Q: What does optPBE-vdW give for Al2NbTa2W3 (Pm)?
A: The formation energy is -0.1 eV per atom.

Task: estimate the AM05 result for Fe2MoCrTi4 (P4/mmm) (remark: doubtful: it includes the strain energy of another functional's geometry).
Answer: formation energy -0.2 eV per atom

Task: estimate the DFT-LDA result for InHgAsSe (R3m) (remark: doubtful: it includes the strain energy of another functional's geometry).
Answer: formation energy -0.2 eV per atom

Task: estimate the r2SCAN meta-GGA result for Na2PbGeO4 (I222).
Answer: formation energy -1.7 eV per atom

Task: estimate the DFT (PBEsol) result for Al3Ni4MgCa2 (P-4m2).
Answer: formation energy -0.3 eV per atom

Q: What does DFT (PBEsol) give for TiZr3C2Ge2 (P3m1)?
A: The formation energy is -0.9 eV per atom.

Q: What does r2SCAN meta-GGA give for FeK3O4 (I4/mmm)?
A: The formation energy is -1.4 eV per atom.

Task: estimate the optPBE-vdW result for MnB (I41/amd).
Answer: formation energy -0.5 eV per atom
When MnB (Pnma) is measured, the formation enthalpy is -75.3 kJ/mol (298 K).

Task: estimate the HSE06 hybrid DFT result for AgNaO2 (Pmmm).
Answer: formation energy -0.5 eV per atom

Task: estimate the r²SCAN+rVV10 result for SnTaZrS6 (Cm).
Answer: formation energy -1.2 eV per atom

Task: estimate the vdW-DF2 result for cubic pyrochlore Ta2Ca2O7.
Answer: formation energy -3.5 eV per atom

Q: What does DFT-LDA give for SnRbCsI6 (P42/mmc)?
A: The formation energy is -1.3 eV per atom.

Q: What does r2SCAN meta-GGA give for V2Si (I4/mcm)?
A: The formation energy is -0.5 eV per atom.

Q: What does DFT-LDA give for Ga6N4PAs (P3m1) (remark: doubtful: it includes the strain energy of another functional's geometry)?
A: The formation energy is -0.4 eV per atom.

Task: estimate the DFT (PBEsol) result for Sn7Si5 (Pm).
Answer: formation energy 0.1 eV per atom

Q: What does OFR2 give for Zn6S2SeTe3 (P3m1) (remark: doubtful: it includes the strain energy of another functional's geometry)?
A: The formation energy is -0.6 eV per atom.